DFT results

AcRu2Ge2 (I4/mmm, #139) was studied in r²SCAN, where its G equals 65 GPa and its E equals 164 GPa.
Y6N5 (C2/m, #12) was studied in r2SCAN+rVV10, where its bulk modulus equals 141 GPa.
A (01-18) slab of Ba2AlNbO6 (R-3m, #166) was studied in r²SCAN, where its IP equals 5.4 eV.
Within r²SCAN, Mg5NbRh4 (Cmmm, #65) is found to have a formation enthalpy of -0.5 eV atom⁻¹.
Mn2GeSi4O12 (P-1) was studied in r2SCAN+U+rVV10, where its crystal density equals 3.54 g/cm3.
Within r²SCAN, Ta2Sb (P4/nmm, #129) is found to have a crystal density of 12.40 g/cm3, an E_coh per atom of 6.27 eV atom⁻¹ and a DOS(EF) of 0.37 per eV per atom.
Co32Si15B (Cm, #8) was studied in r²SCAN, where its bulk modulus equals 229 GPa.
CaCoPt4AuSn (Pmmn, #59) was studied in r²SCAN, where its bulk modulus equals 128 GPa.
NaLi7Zn4Ge4Se8S8 (P1, #1) was studied in r2SCAN+rVV10, where its magnetization M equals 0.0 μB/atom.
CsRbSn2P2 (P2_1/m, #11) was studied in r²SCAN, where its formation enthalpy equals -0.4 eV atom⁻¹.
Li2SiS3 (Cmc2_1, #36) was studied in HSE, where its calculated E_gap equals 4.1 eV.
Within r2SCAN+rVV10, Na3TlF6 (P21/c) is found to have a magnetization M of 0.0 μB/atom.
Within r²SCAN, NdZnPO (P4/nmm, #129) is found to have an atomic volume of 18 Å3/atom.
Within r²SCAN, ScGeSb (P4/nmm, #129) is found to have a G of 57 GPa and an E of 138 GPa.
Tl2Pb2Te3 (R-3m, #166) was studied in r²SCAN, where its calculated E_gap equals 0.8 eV.
Within r²SCAN, a (0001) slab of Ho6Ni13Ga3 (P-3m1, #164) (different surface termination, without spin polarization) is found to have a surface energy γ of 1.5 J/m².
Within r²SCAN, NbRe2N2 (P6_3/mmc, #194) is found to have a bulk modulus of 382 GPa.
CsKIn2F6 (Pmn2_1, #31) was studied in r2SCAN+rVV10, where its bulk modulus equals 35 GPa.
LiMgCd3InO6 (Fdd2) was studied in r²SCAN, where its atomic volume equals 12 Å3/atom.
Interstitial H in Be3WN4 (P6_3mc, #186) was studied in the study of a defect in HSE06 (with r2SCAN+rVV10's lattice and size correction), where its interstitial H donor level below the CBM (HSE06) equals 0.56 eV, its acceptor transition level of the defect above the valence band maximum (HSE06) equals 3.96 eV, its min(ET − EV, EC − ET) for the deepest defect level in HSE06 equals 0.56 eV and its HSE06 formation energy of H_i⁺ at the VBM (H2 gas reference) equals -1.32 eV.
CuMgBeAlS4 (Pc, #7) was studied in r²SCAN, where its atomic volume equals 18 Å3/atom.
Within r2SCAN+rVV10, the (110) surface of PtTlSb (F-43m) is found to have a work function of 4.4 eV.
HfV2Ga4 (I4/mmm) was studied in r²SCAN, where its magnetization M equals 0.0 μB/atom.
Within r²SCAN, the (0001) surface of ZrMo3O8 (P-3m1) is found to have an IP of 6.3 eV.